Computed values

Cs2ZrO3 [Cmcm] was studied in DD-RSH-CAM, where its calculated band gap by DD-RSH-CAM equals 7.16 eV. hafnon (hafnium orthosilicate) was studied in DD-RSH-CAM, where its calculated band gap by DD-RSH-CAM equals 8.95 eV. As measured, HfSiO4 (amorphous) has a band gap of 6.0 eV.